Computed values

Calculations on 2-atom W cluster on H-covered Si(100)-(2×1), each dimer atom bearing one H (lowest-energy structure found, surface reactions included) with GGA-PBEsol (remark: the same calculation in r2SCAN+rVV10 missed its lab check; an atom lies within the surface; includes the cost of raising sunken adatoms to the surface; it reacts with the surface, and a lower structure may well be missing) yield an energy gain per atom on clustering of isolated adatoms (positive if clustering is favorable) of 0.97 eV.
Calculations on an adsorbed silver cluster of 2 atoms on single-layer MoS₂ (lowest-lying isomer found, unreacted with the support) with r²SCAN+rVV10 (remark: this method missed its lab check) yield an energy gain per atom on clustering of isolated adatoms (positive if clustering is favorable) of 0.51 eV, an adatom detachment energy (one atom, final state an isolated adatom) of 1.02 eV, an excess energy per atom relative to the bulk metal of 1.79 eV and an average energy per atom needed to remove all atoms of the cluster from the surface to vacuum as free atoms of 1.38 eV.
With HSE06+D3(BJ)//r²SCAN+rVV10, we obtain for a supported Pd_4 cluster on bare α-Al₂O₃(0001) (lowest-lying isomer found, unreacted with the support) (remark: the same calculation in r2SCAN+rVV10 missed its lab check; the flat form isn't level) an energy gain per atom on clustering of isolated adatoms (positive if clustering is favorable) of 0.65 eV, an average energy per atom needed to remove all atoms of the cluster from the surface to vacuum as free atoms of 2.20 eV and a dissociation energy into adsorbed 2-atom and 2-atom clusters of 1.84 eV.
With RPBE, we obtain for Pd6 cluster adsorbed on clean TiN(100) (lowest-lying isomer found, unreacted with the support) (remark: the same calculation in r2SCAN+rVV10 missed its lab check; a larger cell may hold a lower, longer shape) an energy gain per atom on clustering of isolated adatoms (positive if clustering is favorable) of 0.59 eV, an adatom detachment energy (one atom, final state an isolated adatom) of 0.51 eV, an average energy per atom needed to remove all atoms of the cluster from the surface to vacuum as free atoms of 2.44 eV, a dissociation energy into adsorbed 4-atom and 2-atom clusters of 0.86 eV and a dissociation energy into adsorbed 3-atom and 3-atom clusters of 1.30 eV.
Calculations on Mo_6 cluster on the bare (0001) surface of θ-TaN with Ta as the outermost layer (lowest-lying isomer found, unreacted with the support) with GGA-PBEsol (remark: the same calculation in r2SCAN+rVV10 missed its lab check; a larger cell may hold a lower, longer shape) yield an energy gain per atom on clustering of isolated adatoms (positive if clustering is favorable) of 0.56 eV, an adatom detachment energy (one atom, final state an isolated adatom) of 0.67 eV, an excess energy per atom relative to the bulk metal of 0.66 eV, an average energy per atom needed to remove all atoms of the cluster from the surface to vacuum as free atoms of 6.46 eV, a dissociation energy into adsorbed 4-atom and 2-atom clusters of 0.21 eV and a dissociation energy into adsorbed 3-atom and 3-atom clusters of 0.78 eV.
With GGA-PBEsol, we obtain for a 4-atom Cu cluster on α-cristobalite SiO2(101) with 4.9 F per nm² (lowest form found, unreacted with the surface) (remark: the same calculation in r2SCAN+rVV10 missed its lab check) an energy gain per atom on clustering of isolated adatoms (positive if clustering is favorable) of 1.81 eV, an adatom detachment energy (one atom, final state an isolated adatom) of 2.83 eV, an excess energy per atom relative to the bulk metal of 2.18 eV, an average energy per atom needed to remove all atoms of the cluster from the surface to vacuum as free atoms of 1.89 eV and a dissociation energy into adsorbed 2-atom and 2-atom clusters of 1.87 eV.
With r²SCAN+rVV10, we obtain for the clean W-terminated WC(0001) surface with an adsorbed Ag_3 cluster (lowest-lying isomer found, unreacted with the support) (remark: this method missed its lab check) an energy gain per atom on clustering of isolated adatoms (positive if clustering is favorable) of -0.01 eV, an adatom detachment energy (one atom, final state an isolated adatom) of 0.09 eV, an excess energy per atom relative to the bulk metal of 0.07 eV and an average energy per atom needed to remove all atoms of the cluster from the surface to vacuum as free atoms of 3.10 eV.
With RPBE, we obtain for a 2-atom W cluster on Ru(0001), with a full layer of H in fcc hollows (lowest-energy structure found, surface reactions included) (remark: the same calculation in r2SCAN+rVV10 missed its lab check; it reacts with the surface, and a lower structure may well be missing) an energy gain per atom on clustering of isolated adatoms (positive if clustering is favorable) of 0.89 eV, an excess energy per atom relative to the bulk metal of 1.97 eV and an average energy per atom needed to remove all atoms of the cluster from the surface to vacuum as free atoms of 5.68 eV.
With HSE06+D3(BJ)//r²SCAN+rVV10, we obtain for Co_4 cluster on the clean m-HfO₂(1̄11) surface (lowest-lying isomer found, unreacted with the support) (remark: the same calculation in r2SCAN+rVV10 missed its lab check; rests on an intact structure that is metastable against reacting with the surface; the program warned about an electronic state) an energy gain per atom on clustering of isolated adatoms (positive if clustering is favorable) of 0.79 eV.